DFT results

compound & system & functional & largest angle subtended at Os by F and O [degrees] \\
\hline
gaseous OsOF4⁻ & doublet, anion of: tetrafluorooxoosmium & ωB97X-D3(BJ) & 116 \\